First-principles data

elementary step Si2H6(ads) + Cl(ads) → SiH3SiH2(ads) + HCl(ads) on NiSi(111) (Ni/Si termination) precovered with 6.9 Cl atoms/nm², 1.16 nm² cell by RPBE//rev-vdW-DF2 (remark: the layer rearranges into a higher form than its reference, and a lower one may exist; the surface itself rearranges) → barrier height from the separately adsorbed reactants 1.38 eV
protolytic elimination of H2 from SiH2Cl2 + PH3 to form PH2SiHCl2 in the gas phase by ωB97X-D3(BJ) → entropy of activation at 298 K with respect to the free reactants (singlet channel, 1 bar standard state) -146.0 J/(mol K), zero-point energy correction to the activation enthalpy from separated reactants (singlet pathway) -2.7 kJ/mol
amorphous phase of In-Ga-Zn-O with 1:3:6 cation stoichiometry, Ga atom (bonded to 4 O; 3.72 Å from the defect) at an O vacancy with one H 2.9 Å away (charge -1; as H on metal; the missing O was bonded to 1 Ga and 3 Zn; the metals nearest to the vacant site are Zn at 1.7 Å, Ga at 1.7 Å, Zn at 1.7 Å, Zn at 2.6 Å and Zn at 2.9 Å) by HSE06 on r2SCAN geometries (remark: such values missed their lab check; a learned potential made the glass; metals trap two of the electrons, and in HSE06 such forms are almost never as stable as charge +1) → ⁷¹Ga QCC (C_Q) 17.1 MHz
hexagonal lanthanum oxide, Zr dopant on a La site complexed with interstitial H, in its lowest form at each charge by DD-r2SCAN (remark: not checked against measurements) → V_rel (q = 0) 1.2 Å³, biaxial strain coefficient of the formation energy, (001) plane, tensile strain positive, charge state q = 0 101 meV/%, strain derivative of the defect formation energy for uniaxial stress along [100] (tensile strain positive), charge state 0, minimum over defect orientations -3 meV/%, strain derivative of the defect formation energy for uniaxial stress along [100] (tensile strain positive), charge state 0, maximum over defect orientations 31 meV/%